DFT results

## (001) Sr2CaMoO6 surface (P21/c)
r²SCAN results
surface energy γ: 1.02 J m⁻²

## LaZnPO (P4/nmm)
HSE results
computed minimum direct band gap: 1.48 eV
computed electronic band gap E_g with SOC included: 1.44 eV
density ρ: 5.73 g cm⁻³
energy relative to competing phases: -102 meV per atom
measured: band gap 1.5 eV (approximate)